LDA run on Si3H, atomically thin sheet, parallel bilayer, H-on-Si stacking finished: E_vac − E_CBM = 4.0 eV
PBEsol run on orthorhombic OsAsP (P2_12_12), (2+2) SL (remark: doubtful) finished: static εr = 32
PBE run on trigonal CoCuIn (P3m1) finished: total magnetic moment per atom = 0.5 μB/atom
PBE run on trigonal WAlN2 (P3m1) finished: theoretical band gap = 0.0 eV